## first intermediate in the aqueous cleavage of the Si-N bond of Si(NH2)F2-N(SiH3)2 (a cluster model of silicon nitride) by water, 3 further explicit waters, in pure water, associative path; at this point: adduct
B3LYP-D4/C-PCM results
r(Si–N_leaving): 1.741 angstrom
Si–O distance to the incoming group: 1.915 angstrom
angle subtended at the central atom by the added group and the leaving group: 89 deg

## amorphous indium zinc oxide with an atomic In:Zn ratio of 1:3, O atom (neighbours Zn at 1.91 Å (which has 3 O), Zn at 1.97 Å (4 O), Zn at 1.99 Å (4 O), In at 2.42 Å (6 O); 2.49 Å from the defect) at an O vacancy holding two H (charge +1; as two H on metals; the missing O was bonded to 2 In and 2 Zn; nearest metals Zn at 1.8 Å, Zn at 2.4 Å, In at 2.5 Å, In at 2.6 Å and Zn at 2.7 Å)
HSE06 on r²SCAN geometries results
remark: a learned potential made the glass; the structure isn't a minimum in HSE06; this form is never the stable one in HSE06
local s spin magnetization inside the PAW sphere: 0.004 electrons
on-site p spin magnetisation within the PAW radius: 0.146 electrons